Calculated properties

Calculations on Pt_i migration in cubic Y2O3 in Ia-3 (path: the lowest for long-range travel, charge 0) with r2SCAN meta-GGA (remark: not checked against measurements) yield a lowest principal value of the saddle's elastic dipole less the ground state's orientation average (positive if it expands the crystal) of -17.9 eV, a middle principal value of the saddle's elastic dipole less the ground state's orientation average (positive if it expands the crystal) of -7.3 eV and a highest principal value of the saddle's elastic dipole less the ground state's orientation average (positive if it expands the crystal) of 2.5 eV. Calculations on Cr_i migration in BN in F-43m (path: the lowest for long-range travel, charge +2) with r2SCAN meta-GGA (remark: not checked against measurements) yield a lowest principal value of the saddle's elastic dipole less the ground state's orientation average (positive if it expands the crystal) of -18.6 eV, a middle principal value of the saddle's elastic dipole less the ground state's orientation average (positive if it expands the crystal) of 6.2 eV and a highest principal value of the saddle's elastic dipole less the ground state's orientation average (positive if it expands the crystal) of 24.6 eV. With r2SCAN meta-GGA, we obtain for diffusion of calcium-site gallium via calcium vacancies in CaF2 in Fm-3m (path: the lowest for long-range travel, charge -1) (remark: a rival form or path lies close; not checked against measurements) a lowest principal value of the saddle's elastic dipole less the ground state's orientation average (positive if it expands the crystal) of -5.8 eV, a middle principal value of the saddle's elastic dipole less the ground state's orientation average (positive if it expands the crystal) of 4.7 eV and a highest principal value of the saddle's elastic dipole less the ground state's orientation average (positive if it expands the crystal) of 14.6 eV. Calculations on diffusion of scandium-site iron via scandium vacancies in cubic Sc2O3 (path: the lowest for long-range travel, charge -3) with DFT (PBEsol) (remark: a rival form or path lies close; the supercell may bias an open shell's anisotropy; not checked against measurements) yield a lowest principal value of the saddle's elastic dipole less the ground state's orientation average (positive if it expands the crystal) of -8.4 eV, a middle principal value of the saddle's elastic dipole less the ground state's orientation average (positive if it expands the crystal) of -2.1 eV and a highest principal value of the saddle's elastic dipole less the ground state's orientation average (positive if it expands the crystal) of 5.1 eV. With HSE06 hybrid DFT, we obtain for K_i migration in Cu2O in Pn-3m (path: the lowest for long-range travel, charge +1) (remark: a rival form or path lies close; not checked against measurements) a lowest principal value of the saddle's elastic dipole less the ground state's orientation average (positive if it expands the crystal) of -12.2 eV, a middle principal value of the saddle's elastic dipole less the ground state's orientation average (positive if it expands the crystal) of -11.6 eV and a highest principal value of the saddle's elastic dipole less the ground state's orientation average (positive if it expands the crystal) of -5.4 eV. Calculations on Ag_i migration in wurtzite BeO in P6_3mc (path: the lowest for long-range travel within one plane, charge 0) with r2SCAN meta-GGA (remark: a rival form or path lies close; the supercell may bias an open shell's anisotropy; not checked against measurements) yield a lowest principal value of the saddle's elastic dipole less the ground state's orientation average (positive if it expands the crystal) of 0.3 eV, a middle principal value of the saddle's elastic dipole less the ground state's orientation average (positive if it expands the crystal) of 1.9 eV and a highest principal value of the saddle's elastic dipole less the ground state's orientation average (positive if it expands the crystal) of 13.0 eV.